Calculated properties

According to HSE06+rVV10 on r2SCAN+rVV10 geometries, an isolated Pt adatom on free-standing 1H-phase monolayer MoS2 with one S vacancy in the top surface, strained biaxially by +6% (tensile) (remark: the same calculation in r2SCAN+rVV10 missed its lab check) has a most favorable site energy, adatom on the perfect sheet as reference of -2.35 eV and an ETS for penetration vs. adatom on the pristine sheet of -1.31 eV. At the rev-vdW-DF2 on r2SCAN+rVV10 geometries level, one In atom on substrate-free monolayer 1H-WSe2 with one vacant W site (remark: the same calculation in r2SCAN+rVV10 missed its lab check) shows an ETS for penetration vs. adatom on the pristine sheet of -1.21 eV.